First-principles data

According to r2SCAN+U, NiMoO3 in Pnma has a ΔHf of -1.59 eV/atom.

According to r2SCAN+rVV10, orthorhombic Zn2AuSbO6 in I2_12_12_1 has a crystallographic density Dx of 7.70 g/cm3, an energy relative to competing phases of 97 meV/atom and a cohesive energy of the solid of 3.92 eV/atom.